Computed values

crystal & space group & system & theory & relative energy vs. P3m1 ordering [meV atom⁻¹] \\
\hline
ordered WS$_{1.5}$Se$_{0.5}$ & P-6m2, #187 & 15% unlike-species pairs, P-6m2 ordering & MACE-MPA-0+D3(BJ) (machine-learned potential) & 1.906 \\